DFT results

## nitrogen substituting for oxygen in amorphous gallium zinc oxide with Ga:Zn = 1:5, O site originally coordinated by four Zn atoms at 1.93, 1.95, 1.95 and 2.02 Å
HSE06 results
remark: a learned potential made the glass; not checked against measurements, and a related check on crystals missed; the RPA puts such levels lower in energy; one site in one model
(+/−) defect level below the bottom of the conduction band: 1.33 eV

## H2O2 adsorbed on bare Si0.5Ge0.5(100), with buckled dimers (p(2×2)), coverage 0.82 per nm², reacted: split into OH (on Ge and Si) and OH (on Si), 1 O-O bond opened
ωB97M-V//r²SCAN+rVV10 results
remark: the same calculation in r2SCAN+rVV10 missed its lab check; one random arrangement of the alloy; other products may be lower
reactive adsorption energy from the gas (negative if exothermic): -6.45 eV

## reaction between adsorbed Al(CH3CH(CH2)CH3)3Br and adsorbed TiBr3 that yields adsorbed Al(CH3CH(CH2)CH3)2Br and adsorbed Ti(CH3CH(CH2)CH3)Br3 on the Al-terminated (110) surface of Al3Ti
RPBE//rev-vdW-DF2 results
remark: this method puts whole depositions too far uphill; the program warned about an electronic state
Δ_rE for separately adsorbed species: 0.02 eV

## H-covered 2×2 GaN(0001) with adsorbed N adatoms, neutral B atom on Ga's site, periodic surface cell, 1.05 nm²
HSE06-D3(BJ)//r²SCAN+rVV10 results
remark: r2SCAN+rVV10 missed its lab check
segregation energy from the fifth atomic layer to the top atomic layer (a covered site) (negative if favourable): -0.69 eV
total-energy difference E_3 − E_5 for segregation from the fifth to the third atomic layer: -0.24 eV

## gas-phase dissociative electron attachment e⁻ + NEt3 → CH3CH2N(CH2CH2)CH2CH3 + H⁻, parent molecule: triethylamine
r²SCAN-D4//ωB97X-D3(BJ) results
remark: not checked against measurements
0 K thermochemical threshold energy: 3.36 eV

## a-In–Ga–Zn–O with cation ratio In:Ga:Zn = 1:3:2, Zn atom (bonded to 4 O at 1.89 to 2.01 Å), pristine, quenched model 1
HSE06 on r²SCAN geometries results
remark: such values missed their lab check; a learned potential made the glass; the sign means little, as η is near 1
⁶⁷Zn quadrupole coupling constant (C_Q): 17.4 MHz

## gaseous Hf(CH2SiH2CH2SiH2CH3)(CH3O)(MeCp)2
ωB97X-D3(BJ) results
electric dipole moment: 2.78 D

## Ge, O at an interstitial site complexed with substitutional N, lowest-energy structure taken separately for each charge
HSE06 results
relaxation volume of the defect with charge 0: -5.8 Å3
min. slope of formation energy vs. (001) biaxial tensile strain across orientational variants of the defect, charge 0: 27 meV/%
upper bound over defect orientations of the formation energy change per unit tensile biaxial strain in the (001) plane, defect charge 0: 50 meV/%
lowest slope of formation energy vs. tensile strain among defect orientations, uniaxial stress along [110], charge 0: -80 meV/%
strain sensitivity of the defect formation energy under [110] uniaxial tensile stress, signed maximum over orientations (q = 0): 106 meV/%

## AlN (space group P63mc), ordered alloy with Zn on 1 of 8 Al sites, wurtzite structure, neutral Al7ZnN8 cell of symmetry P3m1, in shear on (10-10) along [-12-10], other stresses relaxed
r2SCAN results
length of the most stretched Al–N bond at 17.5% shear strain: 1.930 Å
length of the most stretched Al–N bond at 21% shear strain: 1.938 Å
length of the most stretched Al–N bond at 23.3% shear strain: 1.942 Å
length of the most stretched Al–N bond at 24.5% shear strain: 1.943 Å
length of the most stretched Al–N bond at 26.2% shear strain: 1.939 Å
length of the most stretched Al–N bond at 28% shear strain: 1.923 Å

## amorphous SiO2 surface bearing 4.1 Si-CH3 groups per square nanometer, etch step (*O)2Si(CH3)2 + H2O(g) → (*O)2Si(CH3)(OH) + CH4(g) (H2O replacing CH3), attack on the 1.85 Å bond of the Si with pre-reaction bonds to O (1.64, 1.65 Å) and C (1.84, 1.85 Å), in a cell of 1.45 nm²
HSE06-D3(BJ)//r²SCAN+rVV10 with a ωB97M-V cluster correction results
remark: not checked against measurements; a better way to the gas may need less; may include the release of crowding strain; one patch of a glass that a learned potential made; one site of one small amorphous model
desorption energy of the gas-phase product: 0.28 eV

## the aqueous equilibrium [Fe(C2H9N2)(OH)(H2O)4]³⁺ ⇌ [Fe(C2H8N2)(OH)(H2O)3]²⁺ + H2O + H⁺, ligand, in any protonation state: ethylenediamine
ωB97M-V/C-PCM//B3LYP-D4 with no outer waters and a literature proton hydration energy results
remark: the same calculation in ωB97M-V/SMD missed its lab check
pK_a at 25 °C: -6.7

## scission of surface-bound CHCO into surface-bound CH and CO on Ru(10-15)
harmonic transition-state theory on rev-vdW-DF2 results
remark: this method missed its lab check on barriers
log10(k_f/s⁻¹) at 200 °C: 7.5
log10(k_f/s⁻¹) at 300 °C: 8.6
log10(k_f/s⁻¹) at 400 °C: 9.4
log10 of the reverse rate constant in s⁻¹ at 300 °C, per site at unit coverages: 1.2